## W growth on W(110) by thermal ALD, half-cycle A: WOCl4, half-cycle B: CH3CH2OH, doses: 10 Pa for 2 s then 100 Pa for 10 s, with 5 s purges
a mean-field microkinetic model on r2SCAN+rVV10//rev-vdW-DF2 (worse than guessing on published processes) results
remark: this model missed its lab check; no growth of W, with solid WCl2 favoured; that may be false, as this functional puts deposition too far uphill
net growth per cycle of tungsten at a deposition temperature of 300 °C: 0.00 atoms/nm²